Computed values

crystal, space group, case, functional, result, experimental value
trigonal Mg3P2, "P-3m1, no. 164", -, PBEsol, cell length a 4.136 Å; lattice parameter c 6.482 Å; density ρ 2.332 g/cm3; average nearest-neighbour interatomic distance 2.579 Å, Mg3P2 (Ia-3): density 2.055 g/cm³
VOCl, Pmmn, +2.25% biaxial strain in the (001) plane, rVV10, magnetization M 0.7 μB/atom, -
WO3, P4/nmm, -, HSE06, calculated band gap E_g 1.7 eV, WO3 (P21/c): band gap 2.7 eV (n-type)
tetragonal Bi2O2Se, "I4/mmm, no. 139", -, PBE0@PBE, calculated E_g^dir 2.871 eV, -